According to r2SCAN-D4/SMD//B3LYP-D4, B–O bond cleavage in BF<sub>2</sub>-OSi(OH)<sub>3</sub> (a borosilicate glass cluster model) by HF<sub>2</sub>⁻ in aqueous solution (plus 3 explicit H2O, etchant conc. 1 M, proceeding associatively) (remark: this method missed its lab check) has a Gibbs energy of the addition intermediate at 25 °C measured from the isolated reactants of -78.5 kJ mol⁻¹ and a Gibbs free energy of the product complex relative to the separated reactants at 25 °C of -86.4 kJ mol⁻¹.
According to r2SCAN-D4/SMD//B3LYP-D4, the aqueous cleavage of the Si-C bond of Si(OSiH3)3-CH3 (a cluster model of a low-k organosilicate) by water (3 further explicit waters, in pure water, associative path) (remark: this method missed its lab check; a structure keeps a stray imaginary mode) has a Gibbs energy of the addition intermediate at 25 °C measured from the isolated reactants of 90.1 kJ mol⁻¹.
According to ωB97M-V/SMD//B3LYP-D4, aqueous-phase Si–H hydrolysis of SiHF<sub>2</sub>-H by H2O (in neat water with 3 additional explicit waters, associative route) (remark: this method missed its lab check; a structure keeps a stray imaginary mode) has a Gibbs energy of the addition intermediate at 25 °C measured from the isolated reactants of 21.8 kJ mol⁻¹.